Calculated properties

InBAl2P4 (space group P3m1, #156) by PBE+D3(BJ) → atomic volume 19.2 Å^3/atom
NaLi3H8N4 (space group C2), at 3 GPa by r2SCAN meta-GGA → electron effective mass 0.53 m₀